Simulation summary

Within harmonic transition-state theory on optB88-vdW//rev-vdW-DF2, the reaction HCOOH* → HCOO* + H* on Mo(110) precovered with 4.5 N(CH3)2 per nm² (1.12 nm² cell) (remark: the same calculation in rev-vdW-DF2 missed its lab check on clean surfaces' barriers; the layer rearranges into a higher form than its reference, and a lower one may exist; an adsorbed state may be short-lived; the barrier may be too high, as the path starts above the reactants' lowest state) is found to have a log10 of the reverse rate coefficient in s⁻¹ per surface site at 300 °C, for unit coverages of the reacting species of 0.6.